Computed values

We ran WC on Sc2SeS (space group P4/mmm, No. 123) (remark: doubtful: it includes the strain energy of another functional's geometry) and found that its mixing enthalpy with respect to Fm-3m ScS and Fm-3m ScSe is 28.50 meV per atom.